Calculated properties

We ran r²SCAN+rVV10 on the etch step F(g) → F (on its neighbour Si), with none of the surface's bonds parted (the first reaction of F• near the Ge-Si back bond of (*Ge)(*Si)GeF2; once the site has reacted with 1 F2) on Si0.5Ge0.5(100) 2×1 with a single F bonded to each dimer atom (near the site: one Si atom starts bonded to Si at 2.34, Si at 2.36, Si at 2.38, Ge at 2.40 Å, 1.22 nm² cell) (remark: its electronic state is in doubt; one random arrangement of the alloy) and found that its length of the new Si-F bond in the product is 1.69 Å.